delta-molybdenum mononitride [P63mc, hexagonal], +1.5% biaxial strain in the (0001) plane, other dimensions held by PET-OMAD-S (machine-learned potential) => elastic strain energy 9.355 meV/atom, mean in-plane stress (negative in compression) 9.857 GPa
Ga1 In5 Sb6 [Pm, monoclinic], +2.4% uniaxial strain along [010], other dimensions held by DFT-PBEsol (remark: doubtful) => elastic strain energy 4.359 meV/atom
CrPb2O5 [C2/m], +0.8% uniaxial strain along [100] by DFT (LDA) => elastic strain energy 0.239 meV/atom, longitudinal stress in uniaxial tension (+) or compression (−) 0.625 GPa
ZnCdO2 [P4/mmm], +3.6% biaxial strain in the (100) plane by MACE-MPA-0 (machine-learned potential) => elastic strain energy 20.79 meV/atom, mean in-plane stress (negative in compression) 7.421 GPa
Ca3 I8 Sn1 [P3m1, trigonal], +1% biaxial strain in the (0001) plane by rev-vdW-DF2 => elastic strain energy 0.749 meV/atom, mean in-plane stress (negative in compression) 0.310 GPa
cubic antiperovskite Ca3SbN, -1% uniaxial strain along [110] by PW91 => elastic strain energy 0.916 meV/atom, longitudinal stress in uniaxial tension (+) or compression (−) -1.200 GPa
Hg1 S2 Zn1 [P-4m2, tetragonal], +0.75% uniaxial strain along [100] by SevenNet-0 (machine-learned potential) => elastic strain energy 0.226 meV/atom, longitudinal stress in uniaxial tension (+) or compression (−) 0.409 GPa
Ca2 N3 V1 [C2/c, monoclinic], +0.75% biaxial strain in the (001) plane by DFT-PBEsol => elastic strain energy 0.896 meV/atom, mean in-plane stress (negative in compression) 1.400 GPa
As1 Mg3 P1 [Pmm2, orthorhombic], +2% biaxial strain in the (001) plane by PET-OMat-S (machine-learned potential) => elastic strain energy 6.149 meV/atom, mean in-plane stress (negative in compression) 2.061 GPa
ZrNCl (zirconium nitride chloride), atomically thin sheet, +2.4% biaxial strain in its plane by DFT-PBEsol => elastic strain energy 14.24 meV/atom, mean in-plane stress (σxx + σyy)/2 (negative in compression) 3.918 N/m
Bi2 Hf1 Sb4 Sr1 [P4/mmm, tetragonal], +1% biaxial strain in the (001) plane by DFT-PBE (remark: doubtful: it includes the strain energy of another functional's geometry) => elastic strain energy -0.989 meV/atom
Hf2TiGeO8 [Cm], +1% biaxial strain in the (001) plane by DFT-PBEsol => elastic strain energy 2.347 meV/atom, mean in-plane stress (negative in compression) 3.010 GPa